{"formula": "N replacing O, plus added H, near the interface of an amorphous HfO₂ layer on amorphous In₃GaZn₂O₈", "case": "a-In₃GaZn₂O₈ side of interface 1, d = 6.4 Å", "xc": "DFT-r2SCAN", "remark": "one site in one model; a metastable level in HSE06; the glass itself may hold the carrier; the passivant doesn't stay bonded at the defect; includes a wider rearrangement of the stack; the same calculation in HSE06 missed its lab check", "(+3/+2) charge transition level above the a-In₃GaZn₂O₈ VBM [eV]": 1.11, "(+2/+1) charge transition level above the a-In₃GaZn₂O₈ VBM [eV]": 0.70}
{"formula": "an O vacancy near the interface of amorphous Al2O3 on amorphous In3GaZn2O8", "case": "4.2 Å into the amorphous Al2O3 from interface 1, at a site bonded to 3 Al", "xc": "TASK", "remark": "one site in one model; one charge is only metastable; not converged with the cell's size; a lower structure may be missing; the same calculation in HSE06 missed its lab check", "(+2/+1) charge transition level above the a-In₃GaZn₂O₈ VBM [eV]": 3.07, "(+2/0) charge transition level above the a-In₃GaZn₂O₈ VBM [eV]": 3.04}